Computed values

## fluorinated wurtzite ZnO(10-10) (F coverage 11.9 nm⁻²), Xe atom (in FXe; bonded to F, and to O of the surface) of reacted XeF2 (split into FXe (on O) and F (on Zn)), θ = 0.75 nm⁻²
PBEsol ΔSCF on r2SCAN+rVV10 geometries results
remark: not checked against measurements; the surface is metastable, as it has a lower form; other products may be lower; less sure, as electrons probably drifted into a level that the hole pulls down
Xe 3d5/2 core-level shift with respect to Xe bound to 2 F atoms in gaseous XeF2: -1.71 eV